Calculated properties

HSE06 on r²SCAN geometries predicts that an In atom (bonded to 6 O; 3.97 Å from the defect) at an O vacancy (charge 0; the missing O was bonded to 1 In, 1 Ga and 2 Zn; nearest metals Ga at 1.5 Å, Zn at 1.5 Å, In at 2.2 Å, Zn at 2.5 Å and Zn at 3.6 Å) in amorphous InGaZnO4 (cooled at 3 K/ps) (remark: such values missed their lab check, which had only other elements; a learned potential made the glass) has a ¹¹⁵In C_Q of -315 MHz.